Calculations on a neutral Ge antisite on the Sn site (site 1 of 2) in SnGe<sub>5</sub> [P3m1] (cell size N<sub>atoms</sub> = 48) with r²SCAN yield an average outward displacement of the defect's nearest neighbors of -0.123 Å and a maximum displacement of a host atom from its unrelaxed position of 0.138 Å.

Calculations on a neutral Ag vacancy (site 5 of 5) in Ag<sub>5</sub>CuAl<sub>4</sub> [Pm] (cell size N<sub>atoms</sub> = 40) with r²SCAN yield an average outward displacement of the defect's nearest neighbors of -0.059 Å and a maximum displacement of a host atom from its unrelaxed position of 0.119 Å.

With r²SCAN, we obtain for a neutral N vacancy in Ti<sub>4</sub>AlAsN<sub>2</sub> [P-6m2] (cell size N<sub>atoms</sub> = 32) an average outward displacement of the defect's nearest neighbors of 0.055 Å and a maximum displacement of a host atom from its unrelaxed position of 0.068 Å.

Calculations on a neutral Ta antisite on the Ag site (next to 6 Ag, 2 Al and 4 Ti) in Ti<sub>2</sub>TaAg<sub>3</sub>Al<sub>6</sub> [I4mm] (cell size N<sub>atoms</sub> = 48) with r²SCAN yield an average outward displacement of the defect's nearest neighbors of 0.004 Å and a maximum displacement of a host atom from its unrelaxed position of 0.058 Å.

With r²SCAN, we obtain for a neutral Nb-on-W antisite in ZrNbW4 [F-43m] (24-atom cell) an average outward displacement of the defect's nearest neighbors of 0.018 Å and a maximum displacement of a host atom from its unrelaxed position of 0.020 Å.

Calculations on a neutral Sb vacancy in AuSbS<sub>2</sub> [P-1] (cell size N<sub>atoms</sub> = 32) with r2SCAN+D3(BJ) yield an average outward displacement of the defect's nearest neighbors of -0.332 Å and a maximum displacement of a host atom from its unrelaxed position of 1.412 Å.

With r²SCAN, we obtain for a neutral W antisite on the Al site (next to 6 Al and 6 Ti) in Ti<sub>3</sub>WAl<sub>2</sub>C<sub>2</sub> [P3m1] (cell size N<sub>atoms</sub> = 32) an average outward displacement of the defect's nearest neighbors of -0.010 Å and a maximum displacement of a host atom from its unrelaxed position of 0.030 Å.

Calculations on a neutral Al vacancy (site 2 of 3) in W<sub>2</sub>MoAl<sub>3</sub>N<sub>6</sub> [P3m1] (cell size N<sub>atoms</sub> = 48) with PBEsol yield an average outward displacement of the defect's nearest neighbors of 0.234 Å and a maximum displacement of a host atom from its unrelaxed position of 0.626 Å.

With r²SCAN, we obtain for a neutral P vacancy (next to 2 Al and 2 Ga) in GaAl<sub>2</sub>P<sub>2</sub>As [Cm] (cell size N<sub>atoms</sub> = 36) an average outward displacement of the defect's nearest neighbors of -0.180 Å and a maximum displacement of a host atom from its unrelaxed position of 0.340 Å.

With r²SCAN, we obtain for a neutral Pt vacancy (site 1 of 4) in TaPt<sub>9</sub>Cu<sub>2</sub> [P4/mmm] (cell size N<sub>atoms</sub> = 24) an average outward displacement of the defect's nearest neighbors of -0.049 Å and a maximum displacement of a host atom from its unrelaxed position of 0.075 Å.

Calculations on a neutral Cu vacancy (9-fold site) in AgCu<sub>2</sub>Al [P4mm] (cell size N<sub>atoms</sub> = 32) with r²SCAN yield an average outward displacement of the defect's nearest neighbors of -0.079 Å and a maximum displacement of a host atom from its unrelaxed position of 0.150 Å.

With r²SCAN, we obtain for a neutral Ag antisite on the Pd site in LaPd<sub>4</sub>Ag<sub>2</sub> [I4/mmm] (cell size N<sub>atoms</sub> = 28) an average outward displacement of the defect's nearest neighbors of 0.022 Å and a maximum displacement of a host atom from its unrelaxed position of 0.128 Å.